First-principles data

compound  space group  system  method  remark  result
BaRh2Ge2  I4/mmm  (101) surface, 3.9 Å film  HISS  doubtful: it includes the strain energy of another functional's geometry  surface energy 1.3 J m⁻²
BaNiF6 (barium nickel fluoride)  -  (11-20)-oriented film, thickness t ≈ 11 Å  HSE06  -  electron affinity (EA) 6.9 eV
V3Ni2 intermetallic  I4/mmm, no. 139  (001) slab, 9.5 Å thick film  MEAM (force field)  -  surface energy 2.3 J m⁻²
Ga3As2Sb  Cmc21  (110) surface, 12.1 Å film  r²SCAN  -  ionisation energy 5.1 eV
Ba2Au3SnSb4 (barium gold tin antimonide)  C222, no. 21  Y-on-Ba substitution, 1/6 substitution  PBEsol  -  energy of substitution 0.9 eV
Ag8Al3 intermetallic  C2/m, no. 12  neutral Al-site vacancy (next to 12 Ag), 33-atom host supercell, Al-rich regime  MS1  doubtful: it includes the strain energy of another functional's geometry  E_form 1.3 eV
CsNbP2O8  C2/m  N substituting for O (site 1 of 3), 1 in 24  HSE06  doubtful  calculated largest energy gap near the Fermi level 2.084 eV
Lu5Ge3O  P6_3/mcm, no. 193  neutral Ge-site vacancy, 36-atom simulation cell  v2-sregTM  -  density of electronic states g(E) within roughly 0.4 eV on either side of the Fermi level 0.454 states/eV per atom
ThCr2Si2-type TbFe2Ge2  -  -  PBEsol  -  atomic volume 15 Å3/atom
Mg3Zn8Ga intermetallic  Cm, no. 8  neutral Zn-site vacancy (site 2 of 6), relative to the pure elements, supercell of 36 atoms  PBEsol  -  E_form 0.5 eV
IrB  -  (100) film, about 8 Å thick, with Rh for the outermost Ir  PBEsol+DMFT  -  long-time d-shell moment in the paramagnet (maximum over sites) 0.094 μ_B; max. d-shell μ_inst 1.251 μ_B; mass enhancement m*/m 1.051
ScAgSe2 (scandium silver selenide)  P-3m1, no. 164  (10-10) slab, 13.4 Å thick film  MACE-MPA-0 (machine-learned potential)  -  surface energy 0.5 J m⁻²
TaSn3S8 (tantalum tin sulfide)  P2/m, no. 10  neutral S-site vacancy (site 4 of 4), relative to the pure elements, supercell of 24 atoms  PET-OMat-S (machine-learned potential)  doubtful: it includes the strain energy of another functional's geometry  E_form 1.5 eV
Ti3TaRu3Co intermetallic  P4mm, no. 99  neutral Ru-on-Co antisite, relative to the pure elements, supercell of 32 atoms  PBEsol  -  E_form -0.6 eV
orthorhombic CuGeO3  Pmma, no. 51  Na-on-Ge substitution, 1/6 substitution  r2SCAN+D3(BJ)  not the ground state  lattice constant a 8.042 Å; b 2.953 Å; c-axis length 4.765 Å; doped-site bond distance d_avg, averaged over the 4 nearest neighbours 2.122 Å; change in cell volume per atom -3.611 %
EuMoO4Cl  C2/m  neutral Eu vacancy, 28-atom cell  TASK  -  net μ_spin per cell 17 μ_B; largest atomic spin magnetic moment 5.888 μ_B
chalcopyrite AgAlSe2  I-42d  P substituting for Al, 1 in 8  PBEsol  -  energy of substitution 3.3 eV
BaMnFeP2 (barium manganese iron phosphide)  I-4m2, no. 119  S-on-P substitution, 1/10 substitution  r²SCAN  doubtful  density of electronic states g(E) within roughly 0.4 eV on either side of the Fermi level 0.473 states/eV per atom; spin polarization near the Fermi level 39.10 %; net μ_spin per cell 5.648 μ_B; largest atomic spin magnetic moment 3.710 μ_B
Hf2TiS2Se4  P-3m1, no. 164  Nb-on-Hf substitution, 1/8 substitution  LDA  -  density of electronic states g(E) within roughly 0.4 eV on either side of the Fermi level 0.371 states/eV per atom
RbMgSbBr6  P312  -  DD-r2SCANH  -  calculated largest energy gap near the Fermi level 4.938 eV; calculated ε(lowest unoccupied) − ε(highest occupied) 4.938 eV
RuRhAlSi  F-43m  (110) surface, 8.3 Å film  HSE06  -  density of electronic states g(E) within roughly 0.2 eV on either side of the Fermi level 0.318 states/eV per atom
Pd8AuZn2  C2/m  (001) surface, 17.8 Å film  PBEsol  -  density of electronic states g(E) within roughly 0.2 eV on either side of the Fermi level 0.878 states/eV per atom
ZrNb2CrC4 (zirconium niobium chromium carbide)  R3m, no. 160  -  r²SCAN  doubtful  E_f -0.6 eV per atom
ScCu2Si (scandium copper silicide)  Cmcm, no. 63  (001) slab, 12.6 Å thick film  HISS  -  density of electronic states g(E) within roughly 0.2 eV on either side of the Fermi level 0.184 states/eV per atom
Cd3SSe2  P63mc  neutral Cd interstitial, 48-atom cell  HSE06  doubtful  calculated largest energy gap near the Fermi level 0.756 eV
V3W3N4 (vanadium tungsten nitride)  P4mm, no. 99  (110) slab, 4.1 Å thick film  PBEsol  -  calculated energy gap 0.0 eV
Rh3Pt  P63/mmc  (0001) surface, 6.6 Å film  rev-vdW-DF2  doubtful: it includes the strain energy of another functional's geometry  surface energy 2.2 J m⁻²
HfTiZr8In2 intermetallic  C2/m, no. 12  -  r²SCAN  -  transverse wave speed c_T in a polycrystalline solid 2.333 km/s; θ_D from the mean sound velocity 276.6 K
Co3Pt2Pd2Ni intermetallic  P-4m2, no. 115  Cu-on-Co substitution (site 3 of 3), 1/12 substitution  r2SCAN+rVV10  -  density of electronic states g(E) within roughly 0.4 eV on either side of the Fermi level 0.854 states/eV per atom; spin polarization near the Fermi level -65.09 %; net μ_spin per cell 32.76 μ_B; largest atomic spin magnetic moment 2.295 μ_B
Cu3PS4  P-43m, no. 215  neutral S-on-P antisite, 32-atom simulation cell  r²SCAN  -  density of electronic states g(E) within roughly 0.4 eV on either side of the Fermi level 0.367 states/eV per atom
CaCo4Sn6 intermetallic  -  (001)-oriented film, approximately 9 Å thick, indexed in the ordered unit cell, with Pb on the outermost Sn sites  PBEsol  -  ⟨d_NN⟩ 2.588 Å; thickness between the outermost atoms 9.123 Å; minimum distance d_min from a substitution site to any atom in the rest of the slab 2.711 Å
Pb6S2SeTe3  C2/m, no. 12  -  HISS  -  calculated lowest direct band-gap energy E_dir 1.171 eV